| Compound | Symmetry | System | Method | Remark | Result |
|---|---|---|---|---|---|
| Ta4Mg9Li10O24 | P1 | - | DFT (r2SCAN) | - | volume per atom 9.4 Å³ per atom |
| NiPt6Zn2 | Amm2 | - | DFT (r2SCAN) | the magnetic order is undecided | maximum local magnetic moment 1.08 μ_B; magnetization 0.00 T; abs(P(E_F)) 0.00 %; lowest energy among non-FM spin configurations, referenced to FM -1 meV per magnetic atom |
| HfTa2Co2CuInSn2 | Amm2 | - | DFT (r2SCAN) | - | net spin moment 0.00 μB per atom |
| BiSc2O | P4/nmm | - | DFT (r2SCAN) | - | volume per atom 18.7 Å³ per atom |
| Ta7V3O20 | Cmmm | - | DFT (r2SCAN) | - | calculated direct band gap 0.28 eV |
| ThGeS4 | I41/a | - | G0W0@r2SCAN (with r2SCAN's spin-orbit coupling added) | - | calculated minimum direct band gap (G0W0+SOC) 2.15 eV; calculated energy difference between the lowest direct and fundamental quasiparticle gaps (G₀W₀ including spin–orbit coupling) 0.32 eV |
| AgNb2O6 | Immm | - | DFT (r2SCAN) | - | net spin moment 0.00 μB per atom |
| (001) Al5In4TlF30 surface | P-1 | - | r2SCAN+rVV10 | from the mean of two faces 0.5 eV apart | ionisation energy I at the semilocal level 10.83 eV; electron affinity at the semilocal level 6.26 eV |
| AlTi5Hf3 | P-62c | - | DFT (r2SCAN) | - | net spin moment 0.15 μB per atom |
| (051) PtRb6Te2 surface | Immm | - | r2SCAN+rVV10 | - | surface formation energy 0.23 J/m² |
| ZrMg50Y3 | P3m1 | - | DFT (r2SCAN) | the magnetic order is undecided | net spin moment 0.00 μB per atom |
| ScMnCo | Imma | (103) surface | DFT (r2SCAN) | - | surface formation energy 1.84 J/m² |
| YSi3 | I4/mmm | elements: metals | DFT (r2SCAN) | - | lowest antisite pair formation energy 2.68 eV |
| (10-6) ZnCd6Sb2Te4 surface | C2/c | - | the study of adsorption in HSE06 (starting from r2SCAN+rVV10's structures) | - | energy of oxygen adsorption with the Heyd–Scuseria–Ernzerhof (HSE06) functional 1.36 eV; energy of sulfur adsorption with the Heyd–Scuseria–Ernzerhof (HSE06) functional -0.16 eV; ΔΔE_ads(O − S) from HSE06 hybrid DFT 1.52 eV |
| ZrCaCs2Te4 | P2/m | - | DFT (r2SCAN) | - | volume per atom 38.6 Å³ per atom |
| Ir2Co6Mn | P-31m | - | DFT (r2SCAN) | - | net spin moment 1.75 μB per atom |
| Co3Rh2Pd4 | Cm | double counting: fixed, kelvin: 600 | r2SCAN+DMFT at 600 K with a fixed double counting | - | smaller of the magnetic-ion shares of the valence and conduction band edge states in DMFT, taken as 0 when no gap exists or a wide band sets it 0.00 % |
| GaAsO4 | Pna21 | - | hybrid DFT (HSE06) | - | calculated direct band gap 5.70 eV; calculated E_gap with SO coupling 5.63 eV |
| Sc5Ti4N7 | P-3m1 | - | DFT (r2SCAN) | - | net spin moment 0.00 μB per atom |
| AlSr3LiSb2Se2 | P2/m | point defect Va_Se[0], Se-rich limit | DFT (r2SCAN) | - | formation enthalpy 5.16 eV |
| Bi2TaTi5 | P4/mmm | - | DFT (r2SCAN) | - | volumetric mass density 9.23 g/cm³; energy relative to the most stable decomposition products 67 meV atom⁻¹; cohesive energy per atom 4.61 eV per atom; Fermi-level density of states 0.74 per eV per atom |
| (111) W3HfCs2O12 surface | P4332 | - | DFT (r2SCAN) | perhaps lowered by a distortion | surface formation energy 1.08 J/m² |
| GaZr2Si2Sb | Cmcm | - | DFT (r2SCAN) | - | volumetric mass density 6.26 g/cm³; energy relative to the most stable decomposition products 136 meV atom⁻¹; cohesive energy per atom 4.95 eV per atom; Fermi-level density of states 0.43 per eV per atom |
| chalcopyrite CuBSe2 | - | - | DFT (r2SCAN) | - | G 54 GPa; elastic modulus 137 GPa |